DFT results

According to r2SCAN, PtNbTi₂ [P4₂/mmc, no. 131] has an average Bader volume of Ti of 11.7 Å3, an average Bader volume of Nb of 16.0 Å3 and an average Bader volume of Pt of 26.2 Å3.
According to r2SCAN, Ga₃Zn₂Sc [Cmmm, no. 65] has an elastic modulus c11 of 148 GPa, an elastic modulus c12 of 53.0 GPa, an elastic modulus c13 of 54.0 GPa, an elastic modulus c22 of 139 GPa, an elastic modulus c23 of 55.6 GPa and an elastic modulus c33 of 157 GPa.
At the r2SCAN level, Au₉Ag₃Sr [C2/m, no. 12] shows a zz component of the Sr electric-field-gradient tensor in its principal axis system of 0.51 ×10²¹ V/m², an asymmetry parameter of the electric field gradient at Sr of 0.37, a Sr quadrupolar coupling constant C_Q (absolute value) of 3.74 MHz and a highest Sr NQR frequency of 0.617 MHz.
At the r2SCAN level, Sr3Mg4Ag4 [Immm] shows an average Bader volume of Sr of 21.6 Å3, an average Bader volume of Mg of 11.6 Å3 and an average Bader volume of Ag of 44.9 Å3.
At the r2SCAN level, AgBiO3 [R-3] shows an elastic modulus c15 of -0.6 GPa.
According to r2SCAN, Ir₂Y₂Si [C2/c, no. 15] has a DOS at E_F with SOC of 0.61 per eV per atom and a cohesive energy E_c including the spin-orbit interaction of 6.14 eV per atom.
At the r2SCAN level, IrCo₃La₂P₄ [P-4m2, no. 115] shows a nearest-neighbour Co–P distance of 2.27 angstrom, a nearest-neighbour Ir–P distance of 2.40 angstrom and a nearest-neighbour La–P distance of 3.01 angstrom.
According to r2SCAN, AlMg₃ [P6₃/mmc, no. 194] has a 400–700 nm absorption cross section per volume of a sphere in water in the small-particle limit of 5.6 μm²/μm³ and a 700–1350 nm absorption cross section per volume of a sphere in water in the small-particle limit of 1.5 μm²/μm³.
According to r2SCAN+U, KCrCl2F [P4/mmm] has a reflectivity at 450 nm of 5 %, a reflectivity at 550 nm of 16 %, a reflectivity at 633 nm of 14 % and a reflectivity at 650 nm of 13 %.
At the r2SCAN level, IrAuAc₂O₈ [P-1, no. 2] shows a volume of 14.3 Å³/atom.
According to r2SCAN, La3TaO7 [Cmmm] has an elastic modulus c44 of 97.3 GPa, an elastic modulus c55 of 70.0 GPa and an elastic modulus c66 of 58.2 GPa.
According to r2SCAN, RhLa₂Ca [R-3m, no. 166] has an orbital-resolved DOS at E_F for Ca 3d (eV⁻¹ per Ca atom) of 0.64, an orbital-resolved DOS at E_F for La 5d (eV⁻¹ per La atom) of 0.98, an orbital-resolved DOS at E_F for La 4f (eV⁻¹ per La atom) of 0.083 and an orbital-resolved DOS at E_F for Rh 4d (eV⁻¹ per Rh atom) of 0.12.